At the transition-state theory on r²SCAN+rVV10 (no better than guessing on published processes) level, the initial uptake of HfCl4 after the inhibitor hexafluoroacetylacetone (enol) (100 Pa; a full layer wherever it stays) on bare W(110) versus amorphous Si3N4 with 4.3 NH2 and 4.3 NH per nm² (precursor at 10 Pa) (remark: this method missed its lab check on sticking probabilities; first steps on ideal surfaces, not a film's selectivity; one patch of a glass that a learned potential made; the limits are for a further step that takes 1 s or no time; the slab has a lower form; this approach missed its lab check on selectivity; uptake on W(110) is rough) shows a lower bound on log10 of the ratio of uptake rates, W(110) to Si₃N₄, at 250 °C of 11.0, a lower bound on log10 of the ratio of uptake rates, W(110) to Si₃N₄, at 350 °C of 7.2, an upper limit of log10 of the uptake rate on W(110) over that on Si₃N₄ at 250 °C of 13.5 and an upper limit of log10 of the uptake rate on W(110) over that on Si₃N₄ at 350 °C of 12.2.